DFT results

Task: estimate the rev-vdW-DF2 result for subsurface Si interstitial at the Al-terminated θ-CuAl₂(001) surface (1.4 silicon atoms per nm², in the most stable of the sites lying 2.15 to 4.3 Å under the surface) (remark: a whole plane shifted sideways, so it may depend on the slab's size; metastable, as a structure with a displaced host atom lies lower).
Answer: lowest of three vibrational eigenfrequencies with only the Si atom free to move 199 cm-1, middle of the three vibrational frequencies of Si (host atoms fixed) 289 cm-1 and vibrational wavenumber of Si in the frozen host (highest of its three modes) 306 cm-1

Task: estimate the ωB97M-V//ωB97X-D3(BJ) result for gaseous AlCl2(NSi2H6) (name: dichloro(disilylamido)aluminium).
Answer: contribution of aluminum 3p atomic orbitals to the molecular orbital holding the excess electron in the relaxed anion 34 %, contribution of aluminum 3s atomic orbitals to the molecular orbital holding the excess electron in the relaxed anion 33 %, contribution of chlorine 3p atomic orbitals to the molecular orbital holding the excess electron in the relaxed anion 15 %, contribution of nitrogen 2p atomic orbitals to the molecular orbital holding the excess electron in the relaxed anion 4 %, residual weight of the relaxed anion's extra-electron orbital after projecting out the occupied free-atom shells 7 % and rms radius of the added electron's orbital at the anion equilibrium geometry 2.0 Å

Q: What does HSE06 ΔSCF on r2SCAN geometries give for an O atom (neighbours Ga at 1.83 Å (which has 4 O), Ga at 1.90 Å (4 O), Ga at 2.01 Å (4 O); 2.27 Å from the defect) at an O vacancy holding one H (charge +1; as H on metal; the missing O was bonded to 3 Ga; nearest metals Ga at 1.8 Å, Ga at 1.8 Å, Ga at 2.2 Å, Ga at 3.5 Å and Ga at 3.9 Å) in amorphous In-Ga mixed oxide with a molar In-to-Ga ratio of 1:5 (remark: not checked against measurements; a learned potential made the glass; without the cell's charged background, about 0.2 eV higher per unit of positive charge)?
A: The O 1s chemical shift in binding energy, referenced to the average of all O sites in the defect-free film is 0.43 eV.

Task: estimate the HSE06 result for Mo at the In position (Mo(In)) in cubic indium oxide (ground-state configuration in each charge state) (remark: the supercell may bias an open shell's anisotropy; not checked against measurements).
Answer: lowest of the three principal elastic dipole components, charge +2, Fermi level pinned to the VBM (positive = lattice dilation) -3.6 eV, second-largest principal value of the elastic dipole tensor P_ij at q = +2 with the Fermi level at the valence band edge (positive sign for expansion) -3.2 eV and largest elastic dipole eigenvalue at charge +2, Fermi energy at the valence-band maximum (positive if the lattice expands) -0.7 eV

Task: estimate the B2GP-PLYP-D3(BJ)//ωB97X-D3(BJ) result for the gas-phase DI channel e⁻ + SnH₂Br → 2e⁻ + SnHBr⁺ + H (remark: not checked against measurements).
Answer: thermodynamic threshold energy at 0 K 10.39 eV

Q: What does HSE06 (partly with r2SCAN force constants) + T-matrix and Boltzmann transport give for O at the As position (O(As)) in cubic boron arsenide (F4̄3m, No. 216) (charge state +1, off-center O, free-carrier scattering neglected, defect concentration 1×10²⁰ cm⁻³) (remark: the same calculation in r2SCAN missed its lab check on dopants that give free carriers; from a small supercell, whose images affect the defect strongly)?
A: The lattice thermal conductivity κ_L at 300 K in the mass-only approximation for defect scattering is 247 W/m·K and the phonon thermal conductivity at 300 K with defect-induced force-constant changes but no mass difference is 104 W/m·K.

Task: estimate the optB88-vdW//rev-vdW-DF2 result for CH₂CHCHCH₂ adsorbed on the Ir (111) facet (remark: the same calculation in rev-vdW-DF2 missed its lab check on binding energies).
Answer: adsorption Gibbs free energy ΔG_ads(T, p) at T = 200 °C and p = 10 Pa, harmonic approximation -0.85 eV, adsorption Gibbs free energy ΔG_ads(T, p) at T = 300 °C and p = 10 Pa, harmonic approximation -0.56 eV and adsorption Gibbs free energy ΔG_ads(T, p) at T = 400 °C and p = 10 Pa, harmonic approximation -0.27 eV

Task: estimate the B2GP-PLYP-D3(BJ)//ωB97X-D3(BJ) result for the gas-phase dissociation IrOCl → IrCl + O (remark: not checked against measurements).
Answer: bond dissociation energy D_0 5.59 eV

Task: estimate the PBE0-D3(BJ)//ωB97X-D3(BJ) result for the gas-phase dissociation SiH3(OtBu) → SiH2(OtBu) + H (remark: not checked against measurements).
Answer: bond dissociation energy D_0 3.69 eV

Q: What does scalar-relativistic Hartree-Fock give for an isolated neutral Al–Mn atom pair (lowest electronic state found, relative to the separated-atom limit) (remark: not checked against measurements)?
A: The interatomic potential at 0.45 Å is 914.5 eV, the interatomic potential at 0.5 Å is 677.5 eV, the interatomic potential at 0.6 Å is 402.0 eV, the interatomic potential at 0.7 Å is 256.2 eV, the interatomic potential at 0.8 Å is 165.8 eV and the interatomic potential at 0.9 Å is 105.1 eV.

Task: estimate the r²SCAN result for AlN:O in the held-flat layered hexagonal structure, O on 12.5% of anion sites, compensating cation vacancies on 4.17% of cation sites (Al₄₆N₄₂O₆ periodic cell, no epitaxial constraint, relaxed lattice) (remark: not checked against measurements).
Answer: relative energy with respect to the wurtzite phase 191.8 meV per formula unit

Q: What does r2SCAN+rVV10 give for the reaction Ga(C2H5)2* → GaC2H5* + H* + C2H4(g) (β-hydride elimination; the group's β H atom goes to a surface Si atom that is three or more bonds from its site) at the two atoms of one dimer (Si-Ga(C2H5)2 and Si-H) on otherwise bare Si(001)-(2×1) (surface supercell of 2.36 nm²) (remark: the surface rearranged as it relaxed)?
A: The transition-state interatomic distance of the H–Si bond made in the reaction is 1.62 Å, the TS bond length of the C–H bond that is cleaved is 1.52 Å, the TS bond length of the shorter of the two Ga–C bonds that are cleaved is 2.26 Å, the R(Ga-C) in the transition-state geometry, longer of the two bonds broken is 3.27 Å and the lower bound on the TS imaginary frequency is 594 cm-1.

Q: What does ωB97M-V without VV10//ωB97X-D3(BJ) give for gaseous Ga(NCO)2 (name: bis(isocyanato)gallium) (remark: not checked against measurements)?
A: The average static electronic dipole polarizability is 11.5 Å³.

Q: What does rev-vdW-DF2 give for Zn(C₂H₅)₂F adsorbed on the Mo (110) facet (remark: this method missed its lab check; a bond is so stretched that an adsorbate may be little more than its pieces; some starts fell apart, so it may be short-lived)?
A: The reaction energy to form it from solid zinc and gaseous CH₄, HF and H₂ is 0.98 eV.

Task: estimate the ωB97M-V//ωB97X-D3(BJ) result for InHI₂⁻(g) → InI₂⁻(g) + H(g) (remark: not checked against measurements).
Answer: dissociation energy (T = 0 K) 1.29 eV

Task: estimate the LDA result for HfO₂ (polar orthorhombic, No. 29) doped with Sc on 6.25% of cation sites and F on 3.12% of anion sites (zero stress, single Hf₃₀Sc₂O₆₂F₂ SQS, single domain, axis 1 ∥ long axis, axis 3 ∥ P (fluorite reference)) (remark: not checked against measurements).
Answer: elastic tensor component C44 94 GPa, elastic tensor component C55 99 GPa and elastic tensor component C66 138 GPa

Task: estimate the optB88-vdW//rev-vdW-DF2 result for the loss of one H atom from adsorbed CH₂NH₂ to the Al/Co-terminated CoAl(110) surface, leaving CH₂NH* and H* (remark: the same calculation in rev-vdW-DF2 missed its lab check).
Answer: activation energy from the adsorbed reactant 0.80 eV

Task: estimate the r2SCAN-D4//ωB97X-D3(BJ) result for the gas-phase dissociative ionization e⁻ + n-Si4H10 → SiH3SiH2SiH2SiH2 + H⁺ + 2 e⁻ (parent molecule: tetrasilane) (remark: not checked against measurements).
Answer: thermodynamic threshold energy at 0 K 17.16 eV

Task: estimate the a collision-limit estimate on r2SCAN-D4//PBE0-D3(BJ) result for the gas-phase reaction WCl4(OH)2 → WCl3(OH)2 + Cl (remark: not checked against measurements).
Answer: upper bound on log10(k∞/s⁻¹) at 200 °C -10.7, upper bound on log10(k∞/s⁻¹) at 300 °C -5.8 and upper bound on log10(k∞/s⁻¹) at 400 °C -2.3

Q: What does harmonic transition-state theory on RPBE//rev-vdW-DF2 give for the reaction of an adsorbed hydrogen atom with IrCl* to yield HCl* and an adsorbed iridium atom on the Si-terminated IrSi(011) facet (unit cell with b < a < c) (remark: only an estimate, as no saddle converged)?
A: The log10 of the site-normalized forward rate constant in s⁻¹ at unit coverages, 200 °C is -3.6, the log10 of the site-normalized forward rate constant in s⁻¹ at unit coverages, 300 °C is -0.7, the log10 of the site-normalized forward rate constant in s⁻¹ at unit coverages, 400 °C is 1.3 and the log10 of the reverse reaction rate per site in s⁻¹ at unit coverages and 300 °C is 10.0.

Q: What does r2SCAN+rVV10 give for the ligand transfer F* + SiCl(CH3)3 → Cl* + SiF(CH3)3, which hands Cl to a top Hf atom (originally bonded to 6 F) on HfF4(100) (1.52 nm² cell) (remark: not checked against measurements)?
A: The ΔE_ads before reaction (negative if bound) is -1.13 eV, the reaction energy from the separated reactants to the separated products is -0.16 eV, the reaction energy from the separated reactants to the adsorbed products, before desorption is -1.13 eV and the energy to desorb the gaseous product is 0.97 eV.

Task: estimate the r2SCAN-D4//ωB97X-D3(BJ) result for I atom loss from gaseous CoOI to form CoO (remark: not checked against measurements).
Answer: bond dissociation energy D_0 3.02 eV

Q: What does DD-PBE0 give for O₂ as a molecular interstitial in an amorphous oxide with cation composition In:Ga = 1:2 (void-adjacent site, q = 0 geometry: triplet O₂, d(O–Ga) = 2.26 Å, no metal bond on the second O, E_F = E_CBM, referenced to gas-phase O₂) (remark: a learned potential made the glass; not checked against measurements, and a related check on crystals missed; without dispersion; one site in one model)?
A: The formation energy in charge state 0 is 1.83 eV, the formation energy in charge state -1 is 0.13 eV and the formation energy in charge state -2 is -0.73 eV.

Task: estimate the r²SCAN result for H_i in a-In-Ga-Zn-O (In:Ga:Zn = 1:1:2) (number of atoms: 162, sample index: 2, Fermi level: CBM, reference: ½H₂) (remark: a learned potential made the glass; not checked against measurements).
Answer: formation energy at the most stable site in charge state +1 -0.96 eV and lowest formation energy over sites at charge -1, considering only hydride configurations at -1 0.49 eV

Q: What does r2SCAN+rVV10 give for a wurtzite AlN(0001) thin-film capacitor with its top and bottom Ta(111) electrodes shorted together (8 cation planes thick, bcc Ta strained to fit the film, abrupt single-domain model, planes counted from the interface that the polarization points away from) (remark: not checked against measurements; an electrode reconstructed)?
A: The out-of-plane polar cation–anion displacement δ_z in cation plane 7 is 0.59 Å and the out-of-plane polar cation–anion displacement δ_z in cation plane 8 is 0.63 Å.

Task: estimate the r²SCAN result for an O atom (bonded to 3 In and 1 Ga; 3.94 Å from the defect) at an O vacancy holding one H (charge -1; as H on metal; the missing O was bonded to 2 In and 1 Zn; nearest metals Zn at 1.8 Å, In at 2.1 Å, In at 2.3 Å, In at 3.3 Å and In at 3.4 Å) in amorphous In-Ga-Zn oxide (In:Ga:Zn = 2:1:3) (remark: such values missed their lab check; a learned potential made the glass; metals trap two of the electrons, and in HSE06 such forms are almost never as stable as charge +1; includes a lasting rearrangement of the glass).
Answer: ¹⁷O QCC (C_Q) 2.73 MHz and η (EFG) 0.56

Q: What does HSE06 give for amorphous gallium zinc oxide (Ga:Zn = 5:1 in atomic ratio) with interstitial fluorine (fluoride site at q = -1, F–Ga bond lengths 1.98 and 2.06 Å, Fermi level at the CBM, referenced to ½F₂) (remark: a learned potential made the glass; not checked against measurements; one site in one model)?
A: The formation energy in charge state -1 is -3.28 eV.

Task: estimate the r2SCAN+rVV10 result for one Co atom on free-standing graphene with a single C vacancy under 2% biaxial tensile strain (remark: not checked against measurements; leaving the opening costs more).
Answer: activation energy for penetration of the sheet from the site where it lands 2.05 eV

Q: What does LDA give for a 5-layer stack of MoS2 in AbA BcB CbC BaB AcA stacking (stacking order: bottom → top, anions: uppercase) (remark: not checked against measurements)?
A: The vertical distance between the adjacent surface atomic planes of layers 1 and 2, counted from the bottom is 2.893 Å, the vertical distance between the adjacent surface atomic planes of layers 2 and 3, counted from the bottom is 2.927 Å, the vertical distance between the adjacent surface atomic planes of layers 3 and 4, counted from the bottom is 2.897 Å and the vertical distance between the adjacent surface atomic planes of layers 4 and 5, counted from the bottom is 2.893 Å.

Task: estimate the scalar-relativistic r2SCAN result for an isolated system of two neutral tantalum atoms (lowest electronic state obtained, classical binary collision, repulsive part of the potential only, energy in the centre-of-mass frame) (remark: not checked against measurements).
Answer: σ_m at 100 eV 4.91 Å², σ_m at 300 eV 3.38 Å², σ_m at 1000 eV 2.08 Å² and σ_m at 3000 eV 1.25 Å²

Q: What does r2SCAN+rVV10 give for wurtzite Ga₀.₇₅Sc₀.₂₅N with 4.17% Y on the cation sublattice (relaxed lattice parameters and positions (zero stress), one Ga₃₄Sc₁₂Y₂N₄₈ SQS, no configurational averaging) (remark: not checked against measurements)?
A: The clamped static relative permittivity perpendicular to the c axis is 10.67 and the static dielectric constant along c at fixed strain is 13.10.

Task: estimate the r2SCAN ΔSCF on r2SCAN+rVV10 geometries result for a Cl atom (bonded to Si and Co of the surface) of reacted SiHCl3 (split into Cl2Si (on Co and Si), H (on Si) and Cl (on Co and Si)) on pristine CoSi₂(111) terminated by a complete Si–Co–Si triple layer (coverage = 0.91/nm2) (remark: its lab check passed, but had no case like this; other products may be lower).
Answer: Cl 2p3/2 core-electron binding energy (CEBE) from E_F on a scale anchored to one measured line 198.79 eV